RbGeF3 (P21/m) by r2SCAN -> highest zone-centre vibrational wavenumber excluding the longitudinal-optical (LO) shift 566 cm⁻¹, frequency of the most intense Raman mode in the 120–400 cm⁻¹ range 242 cm⁻¹, absolute Raman efficiency of the dominant line in the 120–400 cm⁻¹ window 18.5 10⁻⁹ per cm and steradian, Raman efficiency summed over all non-longitudinal modes between 120 and 400 cm⁻¹ 34.5 10⁻⁹ per cm and steradian, area of the dominant Raman band in the 120–400 cm⁻¹ window normalised to the whole-spectrum area 6 %